Simulation summary

formula, space group, case, functional, remark, result
SnTe3, "P4/nmm, No. 129", -, GGA-PBEsol, -, mean atomic volume 31 Å3/atom
CsInBr3, P-1, "(110) surface, 8.4 Å film", GGA-PBEsol, -, work function Φ 4.6 eV
AsRhSr, "P63/mmc, No. 194", "neutral native strontium interstitial, vs. pure elements, 24 atoms/cell", GGA-PBEsol, -, ΔE_f 2.4 eV
Ge2TaZr2(100) surface, "P4/mbm, No. 127", film 10.4 angstroms in thickness, HSE, -, work function Φ 3.8 eV
La2BiO2, I4/mmm, "neutral Bi vacancy, 25-atom cell, from the pure elements", WC, doubtful: it includes the strain energy of another functional's geometry, ΔE_f 1.6 eV
As4Ga5N(100) surface, "Imm2, No. 44", film 5.8 angstroms in thickness, HISS, doubtful: this k-mesh is coarse for a metal, electron affinity χ 4.4 eV
Pd4S3Te5, "P3m1, No. 156", "neutral tellurium on the sulfur site (site 3 of 3), 36 atoms per supercell", r²SCAN+rVV10, -, density of states N(E) averaged over approximately E_F ± 0.4 eV 0.435 states/eV per atom
Al5As4InP2, "P1, No. 1", -, GGA-PBEsol, -, calculated largest E_g near the Fermi energy 1.518 eV; calculated energy gap between occupied and unoccupied states 1.518 eV